{"formula": "Pd3AgCu2", "sg": "P-3m1", "xc": "DFT-r2SCAN", "ρλ along the c-axis [10⁻¹⁶ Ω m²]": 13.49}
{"formula": "MgLaCd2", "sg": "R-3m, #166", "case": "fixed MgLaAg2 cell", "xc": "DFT-r2SCAN", "ρλ along the c-axis [10⁻¹⁶ Ω m²]": 12.73}
{"formula": "CoPtSi4", "sg": "P4/mmm, #123", "case": "under an applied pressure of 3 GPa", "xc": "DFT-r2SCAN", "ρλ along the c-axis [10⁻¹⁶ Ω m²]": 18.09}
{"formula": "YPd2AgGa2", "sg": "P-3m1, #164", "xc": "DFT-r2SCAN", "ρλ along the c-axis [10⁻¹⁶ Ω m²]": 13.50}
{"formula": "ScCu5", "sg": "P6/mmm, #191", "xc": "DFT-r2SCAN", "ρλ along the c-axis [10⁻¹⁶ Ω m²]": 6.051}
{"formula": "Pt3Zn", "sg": "I4/mmm, #139", "xc": "DFT-PBEsol", "ρλ along the c-axis [10⁻¹⁶ Ω m²]": 13.96}
{"formula": "CaScTaAu2", "sg": "I-4m2", "xc": "DFT-r2SCAN", "ρλ along the c-axis [10⁻¹⁶ Ω m²]": 40.99}
{"formula": "TiCuPt", "sg": "P63/mmc, #194", "xc": "DFT-PBEsol", "ρλ along the c-axis [10⁻¹⁶ Ω m²]": 6.342}